DFT results

| Crystal | Case | Method | Remark | Zn 2p3/2 core-electron binding energy (CEBE) from the adsorbate-free substrate's vacuum level on a scale anchored to one measured line [eV] |
|---|---|---|---|---|
| bare amorphous InGaZnO4 | surface Zn atom (bonded to 4 O; 1.8 Å below the adsorbate-free surface's top heavy atom) beside reacted GaEt3 (split into C4H10Ga (on O) and C2H5 (on Ga)), coverage 0.86 per nm² | PBEsol ΔSCF on r2SCAN+rVV10 geometries | its lab check passed, but had no case like this; one small patch, and a learned potential made the glass; its calibration, in a metal, may not carry over; other products may be lower | 1027.38 |
| bare wurtzite ZnO(10-10) | surface Zn atom (bonded to 3 O, and to N of the adsorbate; 0.1 Å below the adsorbate-free surface's top heavy atom; one of 2 alike) beside the adsorbed product of the step Hf(NEtMe)4 → Hf(NEtMe)3* + NEtMe*, coverage 0.75 per nm² | HSE06 ΔSCF on r2SCAN+rVV10 geometries | its lab check passed, but had no case like this; its calibration, in a metal, may not carry over; the product may have lower forms | 1026.53 |